First-principles data

compound; case; theory; remark; result
clean monoclinic ZrO₂(1̄11) surface; "surface Zr atom (bonded to 6 O, and to F of the adsorbate; 0.8 Å below the adsorbate-free surface's top heavy atom; one of 2 alike) beside reacted CF2 (split into CF (on O and Zr) and F (on Zr)), adsorbed at an areal density of 0.75/nm²"; PBEsol ΔSCF on r2SCAN+rVV10 geometries; "its lab check passed, but had no case like this; other products may be lower; less sure for a transition metal in a compound"; core-level Zr 3d5/2 binding-energy shift (relative to the substrate's own line) 0.01 eV
clean monoclinic HfO₂(1̄11) surface; "Zr atom (in C6H18N3Zr; bonded to 3 N, and to 3 O of the surface) of the adsorbed product of the step Zr(NMe2)4 → Zr(NMe2)3* + NMe2*, adsorbed at an areal density of 0.76/nm²"; HSE06 ΔSCF on r2SCAN+rVV10 geometries; "not checked against measurements; the product may have lower forms; less sure for a transition metal in a compound"; core-level Zr 3d5/2 binding-energy shift (relative to Zr bonded to 4 N in gaseous Zr(NMe2)4) 1.10 eV